| Crystal | Space group | Method | Remark | Result |
|---|---|---|---|---|
| Sn4CuNi | P4/mmm | r2SCAN meta-GGA | - | elastic stiffness C11 113 GPa; elastic stiffness C12 78.9 GPa; elastic stiffness C13 56.6 GPa; elastic stiffness C33 132 GPa; elastic stiffness C44 17.7 GPa; elastic stiffness C66 38.0 GPa |
| Ir2Mg5Sr | Immm | r2SCAN meta-GGA | - | elastic stiffness C44 15.7 GPa; elastic stiffness C55 32.6 GPa; elastic stiffness C66 43.5 GPa |
| Ti2CaSrO6 | Cmcm | r2SCAN meta-GGA | - | elastic stiffness C44 117 GPa; elastic stiffness C55 117 GPa; elastic stiffness C66 112 GPa |
| Co2SmGe2 | I4/mmm | r2SCAN meta-GGA | - | elastic stiffness C11 213 GPa; elastic stiffness C12 54.1 GPa; elastic stiffness C13 85.1 GPa; elastic stiffness C33 191 GPa; elastic stiffness C44 82.7 GPa; elastic stiffness C66 76.5 GPa |
| Zr2Ba3O6 | I4/mmm | r2SCAN meta-GGA | - | elastic stiffness C11 241 GPa; elastic stiffness C12 69.9 GPa; elastic stiffness C13 48.7 GPa; elastic stiffness C33 127 GPa; elastic stiffness C44 48.1 GPa; elastic stiffness C66 71.4 GPa |
| SrLaPS | R3m | r2SCAN+rVV10 | - | elastic stiffness C11 116 GPa; elastic stiffness C12 33.7 GPa; elastic stiffness C13 40.6 GPa; elastic stiffness C33 98.0 GPa; elastic stiffness C44 46.8 GPa; elastic stiffness C14 11.9 GPa |
| CrTa2Te2Se4 | Pc | r2SCAN+rVV10 | - | elastic stiffness C11 43.4 GPa; elastic stiffness C12 8.7 GPa; elastic stiffness C13 10.7 GPa; elastic stiffness C22 123 GPa; elastic stiffness C23 52.3 GPa; elastic stiffness C33 123 GPa |
| MgMn6GaGe5 | Cm | r2SCAN meta-GGA | - | elastic stiffness C44 61.0 GPa; elastic stiffness C55 61.3 GPa; elastic stiffness C66 59.3 GPa; elastic stiffness C15 1.3 GPa; elastic stiffness C25 -0.1 GPa; elastic stiffness C35 -0.1 GPa |
| C10H12S4 | P-1 | r2SCAN+rVV10 | - | elastic stiffness C24 1.3 GPa; elastic stiffness C25 4.4 GPa; elastic stiffness C26 -1.8 GPa; elastic stiffness C34 0.4 GPa; elastic stiffness C35 1.2 GPa; elastic stiffness C36 2.2 GPa |
| Pd2RhTi3 | Pmmm | r2SCAN meta-GGA | - | elastic stiffness C11 274 GPa; elastic stiffness C12 152 GPa; elastic stiffness C13 92.0 GPa; elastic stiffness C22 263 GPa; elastic stiffness C23 143 GPa; elastic stiffness C33 267 GPa |
| CuPrS2 | P2_1/c | r2SCAN meta-GGA | - | elastic stiffness C46 -5.1 GPa |
| Mn2CaSr4O6S2 | P-4m2 | r2SCAN meta-GGA | - | elastic stiffness C11 159 GPa; elastic stiffness C12 58.8 GPa; elastic stiffness C13 56.1 GPa; elastic stiffness C33 138 GPa; elastic stiffness C44 18.8 GPa; elastic stiffness C66 61.3 GPa |
| Pt4Th3 | R-3 | r2SCAN meta-GGA | - | elastic stiffness C11 163 GPa; elastic stiffness C12 115 GPa; elastic stiffness C13 122 GPa; elastic stiffness C33 183 GPa; elastic stiffness C44 35.5 GPa; elastic stiffness C14 2.6 GPa |
| Rb2Sb2OF10 | P2_1/c | r2SCAN meta-GGA | - | elastic stiffness C44 5.3 GPa; elastic stiffness C55 6.8 GPa; elastic stiffness C66 7.5 GPa; elastic stiffness C15 -0.4 GPa; elastic stiffness C25 2.8 GPa; elastic stiffness C35 3.0 GPa |
| Ba3P2Se8 | P2_1/c | r2SCAN+rVV10 | - | elastic stiffness C44 16.7 GPa; elastic stiffness C55 12.6 GPa; elastic stiffness C66 10.8 GPa; elastic stiffness C15 0.7 GPa; elastic stiffness C25 0.8 GPa; elastic stiffness C35 0.7 GPa |
| RuTa4 | I4/m | r2SCAN meta-GGA | - | elastic stiffness C11 323 GPa; elastic stiffness C12 170 GPa; elastic stiffness C13 186 GPa; elastic stiffness C33 347 GPa; elastic stiffness C44 87.0 GPa; elastic stiffness C66 89.3 GPa |
| POCl2F | P2_1/c | r2SCAN+rVV10 | - | elastic stiffness C44 9.5 GPa; elastic stiffness C55 4.8 GPa; elastic stiffness C66 6.5 GPa; elastic stiffness C15 -0.9 GPa; elastic stiffness C25 -1.1 GPa; elastic stiffness C35 0.9 GPa |
| ScNaGe2O6 pyroxene | - | r2SCAN meta-GGA | - | elastic stiffness C11 152 GPa; elastic stiffness C12 60.4 GPa; elastic stiffness C13 41.9 GPa; elastic stiffness C22 133 GPa; elastic stiffness C23 47.8 GPa; elastic stiffness C33 201 GPa |
| C2H4NaO6P | P2/c | r2SCAN+rVV10 | - | elastic stiffness C46 -1.6 GPa |
| YAgAuZn | F-43m | r2SCAN meta-GGA | elastically unstable | elastic stiffness C11 108 GPa; elastic stiffness C12 86.7 GPa; elastic stiffness C44 -12.5 GPa |
| CrCa3N3 | Cmcm | r2SCAN meta-GGA | - | elastic stiffness C11 170 GPa; elastic stiffness C12 58.4 GPa; elastic stiffness C13 54.2 GPa; elastic stiffness C22 168 GPa; elastic stiffness C23 44.6 GPa; elastic stiffness C33 189 GPa |
| FeCs4O3 | P-1 | r2SCAN+U+rVV10 | - | elastic stiffness C45 0.2 GPa; elastic stiffness C46 2.0 GPa; elastic stiffness C56 -4.6 GPa |
| MoTaC | P4/nmm | r2SCAN meta-GGA | - | elastic stiffness C11 511 GPa; elastic stiffness C12 170 GPa; elastic stiffness C13 188 GPa; elastic stiffness C33 508 GPa; elastic stiffness C44 134 GPa; elastic stiffness C66 230 GPa |
| Rh3RuLa2P4 | P-4m2 | r2SCAN meta-GGA | - | elastic stiffness C11 274 GPa; elastic stiffness C12 113 GPa; elastic stiffness C13 107 GPa; elastic stiffness C33 251 GPa; elastic stiffness C44 91.5 GPa; elastic stiffness C66 82.6 GPa |
| C18H21O6P | P1 | r2SCAN+rVV10 | - | elastic stiffness C24 -0.8 GPa; elastic stiffness C25 -0.4 GPa; elastic stiffness C26 -2.5 GPa; elastic stiffness C34 -2.5 GPa; elastic stiffness C35 -0.1 GPa; elastic stiffness C36 0.0 GPa |
| Ir4Mg3Si | I4/mmm | r2SCAN meta-GGA | - | elastic stiffness C11 348 GPa; elastic stiffness C12 121 GPa; elastic stiffness C13 123 GPa; elastic stiffness C33 290 GPa; elastic stiffness C44 107 GPa; elastic stiffness C66 110 GPa |
| C14H26CoO6 | P-1 | r2SCAN+rVV10 | - | elastic stiffness C44 6.7 GPa; elastic stiffness C55 9.7 GPa; elastic stiffness C66 11.4 GPa; elastic stiffness C14 3.4 GPa; elastic stiffness C15 0.6 GPa; elastic stiffness C16 2.2 GPa |
| K3Mn4F12 | Im-3m | r2SCAN+U | - | elastic stiffness C11 125 GPa; elastic stiffness C12 57.4 GPa; elastic stiffness C44 29.4 GPa |
| Sn3Mg2O8 | C2/m | r2SCAN meta-GGA | - | elastic stiffness C11 171 GPa; elastic stiffness C12 50.7 GPa; elastic stiffness C13 85.7 GPa; elastic stiffness C22 303 GPa; elastic stiffness C23 95.2 GPa; elastic stiffness C33 265 GPa |
| In2Na2SiS6 | Cc | r2SCAN meta-GGA | - | elastic stiffness C46 0.4 GPa |
| SnCr4Se8 | R-3m | r2SCAN meta-GGA | - | elastic stiffness C11 96.1 GPa; elastic stiffness C12 35.0 GPa; elastic stiffness C13 24.3 GPa; elastic stiffness C33 47.7 GPa; elastic stiffness C44 25.4 GPa; elastic stiffness C14 -6.8 GPa |
| Ag2RhY | I4/mmm | r2SCAN meta-GGA | - | elastic stiffness C11 155 GPa; elastic stiffness C12 126 GPa; elastic stiffness C13 77.9 GPa; elastic stiffness C33 149 GPa; elastic stiffness C44 51.6 GPa; elastic stiffness C66 77.7 GPa |